We ran r2SCAN on orthorhombic Sr$_{2}$ZnS$_{3}$ (strontium zinc sulfide) in No. 62 and found that its mass per unit volume is 3.94 g cm⁻³, its formation energy ΔE$_{cp}$ relative to the most competing phases is 36 meV atom⁻¹ and its cohesive energy of the solid is 4.25 eV atom⁻¹.
When monoclinic Tc$_{3}$NiP$_{4}$ (technetium nickel phosphide) in No. 6 is calculated with LDA, the mass per unit volume is 7.75 g cm⁻³, the formation energy ΔE$_{cp}$ relative to the most competing phases is -26 meV atom⁻¹ and the DOS at E$_{F}$ is 0.29 per eV per atom.
When triclinic NiTe$_{7}$Se$_{8}$O$_{32}$ in No. 1 is calculated with r2SCAN, the mass per unit volume is 4.73 g cm⁻³, the formation energy ΔE$_{cp}$ relative to the most competing phases is 30 meV atom⁻¹ and the cohesive energy of the solid is 3.62 eV atom⁻¹.
When hexagonal germanium dioxide is calculated with r2SCAN, the mass per unit volume is 4.25 g cm⁻³, the formation energy ΔE$_{cp}$ relative to the most competing phases is 58 meV atom⁻¹ and the cohesive energy of the solid is 4.95 eV atom⁻¹. In experiments on it, the density is 4.25 g/cm³ (hexagonal, 298 K) and the cohesive energy is 4.9094 eV per atom (hexagonal, 0 K).
When monoclinic Ca$_{3}$PdV$_{4}$P$_{8}$O$_{32}$ in No. 12 is calculated with r2SCAN+U, the mass per unit volume is 3.50 g cm⁻³ and the formation energy ΔE$_{cp}$ relative to the most competing phases is 18 meV atom⁻¹.
When cubic SrLa$_{2}$O$_{4}$ (strontium lanthanum oxide) in No. 227 is calculated with r2SCAN+rVV10, the mass per unit volume is 5.24 g cm⁻³, the formation energy ΔE$_{cp}$ relative to the most competing phases is 98 meV atom⁻¹ and the cohesive energy of the solid is 6.56 eV atom⁻¹.
When tetragonal Mg-Mn-Ir compound Mg$_{36}$MnIr$_{17}$ in No. 123 is calculated with r2SCAN, the mass per unit volume is 7.73 g cm⁻³, the formation energy ΔE$_{cp}$ relative to the most competing phases is 39 meV atom⁻¹, the cohesive energy of the solid is 3.78 eV atom⁻¹ and the DOS at E$_{F}$ is 0.31 per eV per atom.
When trigonal Cr$_{2}$UO$_{6}$ (chromium uranium oxide) in No. 162 is calculated with r2SCAN+U, the mass per unit volume is 7.25 g cm⁻³ and the formation energy ΔE$_{cp}$ relative to the most competing phases is -17 meV atom⁻¹. Experimentally, Cr2UO6 (phase not stated) has a density of 7.31 g/cm³ (calculated from X-ray cell, powder X-ray diffraction).
We ran r2SCAN+rVV10 on tetragonal AgHg$_{2}$AlTe$_{4}$ (silver mercury aluminum telluride) in No. 121 and found that its mass per unit volume is 6.70 g cm⁻³, its formation energy ΔE$_{cp}$ relative to the most competing phases is 2 meV atom⁻¹ and its cohesive energy of the solid is 2.58 eV atom⁻¹.
When β-sodium thiophosphate (spin polarization neglected) is calculated with r2SCAN+rVV10, the mass per unit volume is 2.29 g cm⁻³ and the cohesive energy of the solid is 3.46 eV atom⁻¹. Measurements on Na3PS4 (cubic, I-43m) find a density of 2.2 g/cm³ (approximate value).
When orthorhombic Ba$_{2}$GeS$_{4}$ in No. 62 is calculated with r2SCAN, the mass per unit volume is 4.10 g cm⁻³, the formation energy ΔE$_{cp}$ relative to the most competing phases is 18 meV atom⁻¹ and the cohesive energy of the solid is 4.52 eV atom⁻¹. As measured, it has a density of 4.185 g/cm³ (orthorhombic, calculated from X-ray cell).
When tetragonal AgCd$_{2}$GaS$_{4}$ (silver cadmium gallium sulfide) in No. 121 is calculated with r2SCAN, the mass per unit volume is 4.70 g cm⁻³, the formation energy ΔE$_{cp}$ relative to the most competing phases is 1 meV atom⁻¹ and the cohesive energy of the solid is 3.18 eV atom⁻¹. In experiments on AgCd2GaS4 (orthorhombic, Pmn21), the density is 4.7557 g/cm³ (X-ray density).